First-principles data

DFT-r2SCAN predicts that Cd2HgSTe2 in I-4m2 has an elastic stiffness constant C44 of 20.40 GPa, a ν (Hill average) of 0.356, a longitudinal sound speed in the polycrystalline material of 3.252 km/s, a transverse sound velocity vt of the polycrystalline aggregate of 1.536 km/s and a Debye temperature from elastic wave velocities of 162.4 K.

DFT-r2SCAN gives a neutral Si-on-C antisite (site 2 of 7) in monoclinic GeSi7C7Sn in Cm, #8 (48 atoms/cell) a mean outward displacement of first-shell atoms from the defect site of 0.263 angstrom and a greatest distance moved by any host atom of 0.277 angstrom.

DFT-r2SCAN gives a Ca-for-Ti substitution in ramsdellite-type TiO2 (Ca doping level: 6.25%) a calculated largest eigenvalue gap in the neighborhood of the Fermi level of 1.613 eV and a calculated energy separation between the highest filled and lowest empty states of 1.149 eV. Experiment gives undoped TiO2 (phase not stated) a band gap of 3.03 eV (0 K, direct).

DFT-PBEsol predicts that trigonal In6Au7Sb2 in P-3m1, #164 has a mean atomic volume of 22.6 Å³ per atom.

DFT-r2SCAN gives a neutral C interstitial in VMo2 in I4/mmm (27-atom cell) a greatest distance moved by any host atom of 0.338 angstrom.

DFT-HSE06 gives tetragonal NiSc5Mg4 (101) in P4/mmm, #123 (12.6-Å-thick slab) (remark: doubtful) a net magnetic moment μ of 0.09 Bohr magnetons per atom.

DFT-r2SCAN predicts that rhombohedral AgLaSeTe (11-20) in R-3m, #166 (7.1-Å-thick slab) has a calculated smallest direct gap of 1.671 eV.

DFT-HSE06 gives trigonal Al2La3Mg (10-10) in P-3m1, #164 (9.3-Å-thick slab) (remark: doubtful: it includes the strain energy of another functional's geometry) a surface energy σ of 0.99 J m-2.